| Formula | Space group | System | Theory | Result |
|---|---|---|---|---|
| A15 vanadium-gallium | #223 | - | GW (G₀W₀@PBEsol) | density of states N(E) averaged over approximately EF ± 0.2 eV 1.708 states/eV per atom |
| CsLiZnF6 | #149 | +1.5% shear, axes [11-20] and [1-100] | r2SCAN+SOC | density of states N(E) averaged over approximately EF ± 0.2 eV 1.106 states/eV per atom; E_strain 0.089 meV atom⁻¹; shear stress σs 0.128 GPa |
| HfSnS2Se2 | Cm | - | DFT-LDA | density of states N(E) averaged over approximately EF ± 0.2 eV 0.218 states/eV per atom |
| Ga3Al2N3P2 | R3m | - | DFT-LDA | density of states N(E) averaged over approximately EF ± 0.2 eV 0.072 states/eV per atom |
| CaZnPN | P4/nmm | on the lattice of CaNiPN | GGA-PBEsol | density of states N(E) averaged over approximately EF ± 0.2 eV 0.184 states/eV per atom |
| orthorhombic molybdenum monoboride | - | biaxially strained by +1% in the (010) plane | r2SCAN meta-GGA | density of states N(E) averaged over approximately EF ± 0.2 eV 0.422 states/eV per atom; ⟨vF⟩ 6.043 10⁵ m/s; E_strain 3.717 meV atom⁻¹; avg. in-plane stress (+ = tension) 5.616 GPa |
| Zn3Al | #44 | - | WC | density of states N(E) averaged over approximately EF ± 0.2 eV 0.334 states/eV per atom; ⟨vF⟩ 11.00 10⁵ m/s |
| Na2CdSbH | #123 | - | DFT-LDA | density of states N(E) averaged over approximately EF ± 0.2 eV 0.180 states/eV per atom |
| W3CuAl2 | #10 | - | DFT-LDA | density of states N(E) averaged over approximately EF ± 0.2 eV 0.509 states/eV per atom |
| HfZr2NbN4 | I4/mmm | - | TM | density of states N(E) averaged over approximately EF ± 0.2 eV 0.391 states/eV per atom |
| Sc2SbSe | #160 | - | mBEEF | density of states N(E) averaged over approximately EF ± 0.2 eV 0.651 states/eV per atom; ⟨vF⟩ 2.958 10⁵ m/s |
| PdPt5Ag2 | Immm | - | r2SCAN meta-GGA | density of states N(E) averaged over approximately EF ± 0.2 eV 0.862 states/eV per atom |
| Ti2Cu2InGa | #187 | - | optB88-vdW | density of states N(E) averaged over approximately EF ± 0.2 eV 0.941 states/eV per atom |
| TaNb3 | #129 | - | LDA+SOC | density of states N(E) averaged over approximately EF ± 0.2 eV 1.515 states/eV per atom |
| Sc3PdGa5 | P-62m | - | GGA-PBEsol | density of states N(E) averaged over approximately EF ± 0.2 eV 0.272 states/eV per atom; shear modulus (VRH average) 69.76 GPa; Young's modulus E in the Hill approximation 171.9 GPa; single-crystal elastic constant C11 186.6 GPa; single-crystal elastic constant C12 59.78 GPa; single-crystal elastic constant C13 72.08 GPa |
| Ti6Sn2O | #225 | - | DFT-LDA | density of states N(E) averaged over approximately EF ± 0.2 eV 1.310 states/eV per atom |
| InGa2AsSb2 | #156 | (10-10) biaxial strain, ε∥ = -4.5%, ε⊥ = 0 | GGA-PBEsol | density of states N(E) averaged over approximately EF ± 0.2 eV 0.072 states/eV per atom; E_strain 49.50 meV atom⁻¹; avg. in-plane stress (+ = tension) -6.776 GPa |
| TiNbC2 | R3m | - | TM | density of states N(E) averaged over approximately EF ± 0.2 eV 0.480 states/eV per atom; ⟨vF⟩ 3.200 10⁵ m/s |
| WCo | P4/mmm | - | DFT-LDA | density of states N(E) averaged over approximately EF ± 0.2 eV 0.583 states/eV per atom; ⟨vF⟩ 5.451 10⁵ m/s |
| SiGe | #45 | - | SCAN+rVV10 | density of states N(E) averaged over approximately EF ± 0.2 eV 0.075 states/eV per atom |
| BaLu2Se3 | #164 | - | optB86b-vdW | density of states N(E) averaged over approximately EF ± 0.2 eV 0.434 states/eV per atom |
| CaCu4As2 | #166 | - | HISS | density of states N(E) averaged over approximately EF ± 0.2 eV 0.088 states/eV per atom |
| AsGa2Al2N5 | R3m | - | AM05 | density of states N(E) averaged over approximately EF ± 0.2 eV 0.485 states/eV per atom |
| B2 NiMn | - | - | GW (G₀W₀@PBE) | density of states N(E) averaged over approximately EF ± 0.2 eV 0.660 states/eV per atom; spin polarisation in the vicinity of the Fermi level -42.93 % |